Calculated properties

| Compound | Space group | Case | Functional | Remark | Result |
|---|---|---|---|---|---|
| Pb5Se2Te3 | C2/m | +1% biaxial strain in the (001) plane | GGA-PBEsol | - | atomic volume 31.9 Å³ per atom |
| Ge3Si | P-3m1 | +2% biaxial strain in the (11-20) plane, other dimensions held | DFT-LDA | without LO-TO splitting | highest optical phonon frequency at Γ 383 1/cm |